Computed values

W/o-Hf0.5Zr0.5O2/W stack in short circuit ((001)-oriented Pca2_1 film, (110)-oriented metal), 8 cation planes thick, ordered alloy, bcc W strained to fit the film, abrupt single-domain model, polarization counted from cubic fluorite, with Mo in place of the metal of the electrode's first plane at its top interface, polarized toward the top interface by TASK on r2SCAN+rVV10 geometries (remark: not checked against measurements) -> out-of-plane electric field in the film (negative if it opposes the polarization) 0.5 MV/cm
Pca2_1 Hf0.5Zr0.5O2(001) ferroelectric capacitor with Si-terminated CoSi2(001) electrodes under short-circuit boundary conditions, 8 cation planes thick, ordered alloy, fluorite-type CoSi2 strained to fit the film, abrupt single-domain model, polarization counted from cubic fluorite, with 1/2 O removed and 1/2 F added for each outermost cation at its top interface, polarized away from the top interface by r2SCAN+rVV10 (remark: not checked against measurements; the electrode is strained by up to 5.1%) -> out-of-plane electric field in the film (negative if it opposes the polarization) 1.8 MV/cm